{"formula": "Ag-doped Rh Σ5 (210)[001] symmetric tilt grain boundary (fcc)", "case": "one solute atom per 0.81 nm²", "xc": "r2SCAN", "remark": "this method missed its lab check", "segregation energy at the preferred site with respect to the substitutional position in bulk Rh (negative = exothermic) [eV]": -0.81}
{"formula": "Zn at the Rh/TiN coincidence phase boundary with (111) planes facing each other and Ti-terminated TiN", "case": "substituting on the most compressed Rh site, one solute atom per 1.00 nm², matched at 16:13 surface cells, rotated by 13.9°, TiN strained by -0.4% and -0.4%", "xc": "r2SCAN", "remark": "not checked against measurements; an idealized interface, with no sites tried inside the TiN", "segregation energy relative to a substitutional site in bulk Rh (negative = favorable segregation) [eV]": -0.06}
{"formula": "S at the Rh(111)/α-quartz SiO₂(0001) coincidence interface with O-terminated SiO₂", "case": "one solute atom per 0.81 nm², matched at 13:4 surface cells, rotated by 13.9°, SiO2 strained by -1.5% and -1.5%", "xc": "r2SCAN", "remark": "not checked against measurements; an idealized interface, with no sites tried inside the SiO2", "segregation energy at the preferred site with respect to the substitutional position in bulk Rh (negative = exothermic) [eV]": -1.95}
{"formula": "chlorine at the coincidence-lattice interface between the (111) face of Rh and the (0001) face of Ti", "case": "one solute atom per 1.00 nm², matched at 16:13 surface cells, rotated by 13.9°, Ti strained by 1.6% and 1.6%", "xc": "r2SCAN", "remark": "not checked against measurements; an idealized interface, with no sites tried inside the Ti; a lower, rearranged form isn't counted", "segregation energy at the preferred site with respect to the substitutional position in bulk Rh (negative = exothermic) [eV]": -0.84}